DFT results

the RPA on a second structure type (on r2SCAN's orbitals) gives ThRhSb (F-43m, cubic) a relative energy of the PbFCl-type form by the RPA of 205 meV per atom and an absolute RPA energy difference from the PbFCl-type form of 205 meV per atom.